Calculated properties

| Crystal | Space group | Theory | DOS within ~0.2 eV of E$_F$ [states/eV per atom] | Average Fermi velocity [10⁵ m/s] |
|---|---|---|---|---|
| orthorhombic BY | Cmcm | HISS | 0.471 | 5.067 |